Calculated properties

According to r2SCAN-D4//ωB97X-D3(BJ), the gas-phase dissociative ionization e⁻ + nBuSH → nBu⁺ (rearranged) + SH + 2 e⁻ (parent molecule: 1-butanethiol) (remark: not checked against measurements) has a thermochemical threshold E$_{th}$(0 K) of 10.00 eV. According to ωB97M-V//ωB97X-D3(BJ), the gas-phase dissociative ionization e⁻ + CH2I → CHI + H⁺ + 2 e⁻ (remark: not checked against measurements; a ground state's spin is unsure) has a thermochemical threshold E$_{th}$(0 K) of 17.87 eV. According to ωB97M-V//ωB97X-D3(BJ), the gas-phase ion-pair formation e⁻ + SnCl3(NHtBu) → SnCl2(NHtBu)⁺ + Cl⁻ + e⁻ (remark: not checked against measurements) has a thermochemical threshold E$_{th}$(0 K) of 7.69 eV. At the B2GP-PLYP-D3(BJ)//ωB97X-D3(BJ) level, the gas-phase dissociative electron attachment e⁻ + AsHMe2 → AsHMe + CH3⁻ (remark: not checked against measurements) shows a thermochemical threshold E$_{th}$(0 K) of 2.68 eV. At the B2GP-PLYP-D3(BJ)//ωB97X-D3(BJ) level, the gas-phase dissociative electron attachment e⁻ + SiH3CH2SiH2Me → SiH2Me⁻ + CH2SiH3 (parent molecule: 1,3-disilabutane) (remark: not checked against measurements) shows a thermochemical threshold E$_{th}$(0 K) of 2.75 eV. At the PBE0-D3(BJ)//ωB97X-D3(BJ) level, the gas-phase dissociative electron attachment e⁻ + Ni(dmap)2 → Ni(dmap) + dmap⁻ (dmap: 1-dimethylamino-2-propoxo) (remark: not checked against measurements) shows a thermochemical threshold E$_{th}$(0 K) of 2.62 eV. According to B2GP-PLYP-D3(BJ)//ωB97X-D3(BJ), the gas-phase dissociative electron attachment e⁻ + InMe2(NEt2) → InMe(NEt2) + CH3⁻ (remark: not checked against measurements) has a thermochemical threshold E$_{th}$(0 K) of 2.69 eV. At the B2GP-PLYP-D3(BJ)//ωB97X-D3(BJ) level, the gas-phase ion-pair formation e⁻ + SnH2I → SnHI⁺ + H⁻ + e⁻ (remark: not checked against measurements) shows a thermochemical threshold E$_{th}$(0 K) of 9.64 eV. According to ωB97M-V//ωB97X-D3(BJ), the gas-phase ion-pair formation e⁻ + Mo(NtBu)H2 → MoH2⁻ + NtBu⁺ (rearranged) + e⁻ (remark: not checked against measurements; unsure, as CCSD(T) disagrees) has a thermochemical threshold E$_{th}$(0 K) of 9.37 eV. At the B2GP-PLYP-D3(BJ)//ωB97X-D3(BJ) level, the gas-phase ion-pair formation e⁻ + FeCp(SiH3)(CO) → FeCp(SiH3)⁻ + CO⁺ + e⁻ (remark: not checked against measurements; spin-contaminated) shows a thermochemical threshold E$_{th}$(0 K) of 14.00 eV. According to PBE0-D3(BJ)//ωB97X-D3(BJ), the BI₂⁺ + H + 2e⁻ channel in electron ionization of gaseous BHI₂ (remark: not checked against measurements) has a thermochemical threshold E$_{th}$(0 K) of 11.02 eV. According to CCSD(T)//ωB97X-D3(BJ), gas-phase negative ion formation via e⁻ + MgH(OH) → Mg(OH)⁻ + H (remark: not checked against measurements) has a thermochemical threshold E$_{th}$(0 K) of 1.81 eV.